MgCdGe (F-43m)
functional: SCAN
remark: doubtful: it includes the strain energy of another functional's geometry
alloy formation enthalpy from the Fm-3m parent compounds Mg2Ge and Cd2Ge: -19.65 meV per atom